First-principles data

CaIr2P2(0001) with a NiSi2(111) overlayer by r²SCAN+rVV10 => minimum atom–atom distance between film and substrate 2.20 Å, interface dipole (ID) 0.472 eV
Li3P(0001) with a Ti3Al(0001) overlayer by r²SCAN+rVV10 => minimum atom–atom distance between film and substrate 2.47 Å, interface dipole (ID) 2.61 eV
cubic SrZrO3(110) with a Fe(110) overlayer by r²SCAN+rVV10 => minimum atom–atom distance between film and substrate 2.08 Å, interface dipole (ID) 1.79 eV
HfSiO4(101) with a HfN(100) overlayer, fit 2 by r²SCAN+rVV10 => minimum atom–atom distance between film and substrate 2.16 Å, interface dipole (ID) -0.106 eV
ErAuSn(100) with a HfC(100) overlayer by r²SCAN+rVV10 => minimum atom–atom distance between film and substrate 2.10 Å, interface dipole (ID) 0.267 eV
RbSmS2(0001) with a Ta3Al2C(100) overlayer by r²SCAN+rVV10 => minimum atom–atom distance between film and substrate 2.28 Å, interface dipole (ID) 3.26 eV
P63/mmc Re(0001) on P-62m CaAgAs(10-10) by r²SCAN+rVV10 => minimum atom–atom distance between film and substrate 2.53 Å, interface dipole (ID) 1.28 eV
Li3N(10-10) with a CoGe2(110) overlayer by r²SCAN+rVV10 => minimum atom–atom distance between film and substrate 1.90 Å, interface dipole (ID) 2.65 eV